Computed values

BaSrIn$_{2}$ (space group Pmm2) by r2SCAN -> ρλ along the worst axis 52.0 ×10⁻¹⁶ Ω m²
ZrSbS$_{4}$ (space group C2/m) by r²SCAN+rVV10 -> ρλ along the worst axis 123 ×10⁻¹⁶ Ω m²
TaNi$_{2}$Au (space group I$\bar{4}$m2) by r2SCAN -> ρλ along the worst axis 37.0 ×10⁻¹⁶ Ω m², current spin polarisation P 17 %
Sc$_{10}$RuAl$_{3}$ (space group P6$_{3}$/mmc) by r2SCAN -> ρλ along the worst axis 40.8 ×10⁻¹⁶ Ω m²
LaYAu (space group P4/nmm) by r2SCAN -> ρλ along the worst axis 18.3 ×10⁻¹⁶ Ω m²
NiScS$_{2}$ (space group P3m1) by r2SCAN -> ρλ along the worst axis 31.5 ×10⁻¹⁶ Ω m², current spin polarisation P -59 %
AgCu2TeSe (space group P21/m) by r2SCAN -> ρλ along the worst axis 83.5 ×10⁻¹⁶ Ω m²
Ni7GaBi2As2 (space group I4/mmm) by r2SCAN -> ρλ along the worst axis 39.2 ×10⁻¹⁶ Ω m²